[r2SCAN] AlNbO4 in F-43m: volume per atom = 24 Å³ per atom
[r2SCAN] TiY3Li3S8 in R-3m: density of states effective mass for electrons = 2.1 m0, effective density of states in the conduction band at room temperature = 7.5e+19 cm^-3, energy offset of the second conduction band from the first = 0.03 eV, hole mass = 1.1 m0, valence-band density-of-states effective mass = 3.3 m0, Nv at room temperature = 1.5e+20 cm^-3
[r2SCAN] Ga2Au2AgSr in P-3m1: Sr 4d partial density of states at the Fermi level per eV per Sr atom = 0.37, Ag 4d partial density of states at the Fermi level per eV per Ag atom = 0.054, Au 5d partial density of states at the Fermi level per eV per Au atom = 0.088, Ga 4s partial density of states at the Fermi level per eV per Ga atom = 0.056, Ga 4p partial density of states at the Fermi level per eV per Ga atom = 0.53
[r2SCAN] RhNiGe in Pnma: minimum nickel–germanium bond distance d_min = 2.33 Å, minimum rhodium–germanium bond distance d_min = 2.50 Å